rev-vdW-DF2//r2SCAN+rVV10 predicts that the reaction O-H* + SiMe3(NMe2) + H2O → O-SiMe3* + HNMe2 + H2O (first ligand exchange) on hydroxylated α-cristobalite SiO₂(101) with 4.9 single silanols per nm² (periodic surface cell, 1.63 nm²) (remark: not checked against measurements) has an E_ads of both co-adsorbed molecules before reaction (negative if bound) of -1.61 eV, a reaction energy ΔE, separated reactants → separated products of -0.91 eV, an energy of reaction from isolated reactants to adsorbed products, before any product desorbs of -1.86 eV and a ΔE_des for release of both gas-phase products of 0.95 eV.

HSE06-D3(BJ)//r2SCAN+rVV10 with a CCSD(T) cluster correction predicts that the etch step (*Si)2(*SiF)SiF + H2O(g) + H2O(g) → (*Si)2(*SiF)Si(OH) + HF(g) + H2O(g) (H2O replacing F, with a second H2O as the proton's relay) on Si(100)-(2×1), with one F on each dimer atom (1.18 nm² cell) (remark: not checked against measurements) has a ΔE_ads of the co-adsorbed reactant pair (negative if favorable) of -1.00 eV, an overall reaction energy (isolated reactants to isolated products) of 0.27 eV, a ΔE_rxn from isolated reactants to adsorbed products (before desorption) of -0.67 eV and a ΔE_des for removal of both gas-phase products of 0.94 eV.